r2SCAN+U+rVV10 run on Co(AsF3)2(AsF6)2 (P21/c) finished: bulk modulus divided by modulus of rigidity = 1.74, speed of sound (longitudinal) = 3.12 km s⁻¹, v_t = 1.78 km s⁻¹, average sound velocity = 1.98 km s⁻¹, T_D = 248 K, minimum lattice thermal conductivity = 0.66 W/(m·K)
r2SCAN+U shifted to the HSE06 gap run on RaW(PO4)2 (C2/m) finished: n(0) = 1.79, ε_∞ = 3.21, refractive index n (λ = 589 nm) = 1.82, birefringence in the long-wavelength limit = 0.058, birefringence Δn at 589 nm = 0.066, E_onset (direct absorption, α = 1/μm) = 3.58 eV
r2SCAN run on CsNaO₃Sn (No. 63) finished: c-axis hole mass m_h,c = 0.82 mₑ, m_h* (∥ a) = 3.9 mₑ, effective hole mass parallel to b = 29 mₑ
r2SCAN run on BiCs₃O₈P₂ (No. 164) finished: n(P 3p) per atom summed over filled states = 1.1, DOS-weighted average of E − E_VBM over occupied P 3p states = -4.62 eV, n(O 2p) per atom summed over filled states = 5.1, DOS-weighted average of E − E_VBM over occupied O 2p states = -2.34 eV
r2SCAN run on CaCu₂Pd₃ (No. 191) finished: maximum ρλ over the transport axes = 15.9 ×10⁻¹⁶ Ω m²
r2SCAN+rVV10 run on NaScPo2 (R-3m) finished: average net Bader charge per Na atom = 0.84 e, average net Bader charge per Sc atom = 1.65 e, average net Bader charge per Po atom = -1.25 e
r2SCAN+rVV10 run on AlAs₄Ba₄ (No. 137) finished: real part of the dielectric function at 633 nm = 7.3, imaginary part of the dielectric constant at a wavelength of 633 nm = 4.2
r2SCAN+U run on Cr₂MnNbO₈ (No. 65) finished: bandgap pressure coefficient α_P = -2.8 meV/GPa, calculated dE_g/d ln V = 0.61 eV, calculated derivative of the smallest direct gap with respect to ln V = 0.21 eV, volume dependence of the magnetic moment, ∂ln m/∂ln V = 0.64, bulk modulus of elasticity = 220 GPa
r2SCAN run on NiAsF (P21) finished: ⟨V_Bader⟩(Ni) = 10.8 Å3, ⟨V_Bader⟩(As) = 20.0 Å3, ⟨V_Bader⟩(F) = 12.2 Å3
r2SCAN run on Ba₃Ga₃In₂ (No. 194) finished: real part of the dielectric function at 633 nm = 5.8, imaginary part of the dielectric constant at a wavelength of 633 nm = 21
r2SCAN run on BaCaMg₂Ni (No. 123) finished: magnetic moment = 0.15 μB per atom
r2SCAN run on NbZn5 (Cmmm) finished: V_zz(Nb) = 1.87 ×10²¹ V/m², EFG asymmetry (Nb) = 0.75, Nb quadrupolar coupling magnitude = 14.5 MHz, highest ν_NQR(Nb) = 2.30 MHz